Ag2Cl6Hf (#148) | r2SCAN+SOC | V/N: 25.1 Å³ per atom
CsTe (#55) | r²SCAN | V/N: 45.9 Å³ per atom